Computed values

crystal; system; functional; d(Al–Br) for the bond formed by the reaction [Å]; Mayer bond order of the Al–Br bond formed in the reaction
ligand-exchange intermediate for WBr5(g) + AlCl3(g) → WBr4Cl(g) + AlBrCl2(g); doublet, with both the old and the new bonds; ωB97X-D3(BJ); 2.38; 0.74
the product complex of the gas-phase ligand exchange TaHBr4 + AlH3 → TaH2Br3 + AlH2Br; singlet; ωB97X-D3(BJ); 2.25; 1.16